Computed values

Crystal & Space group & System & Functional & Ionisation energy [eV] \\
\hline
Bi$_6$WO$_{12}$(14$\bar{5}$0) surface & R$\bar{3}$ & - & r²SCAN & 4.93 \\
Mg$_3$WO$_6$(01$\bar{1}$2) surface & R$\bar{3}$ & - & r²SCAN & 6.25 \\
LaAuO$_3$(100) surface & Pbcm & - & r²SCAN & 5.03 \\
Na2B2Se7 & C2/c & (11-1) surface & r²SCAN & 5.11 \\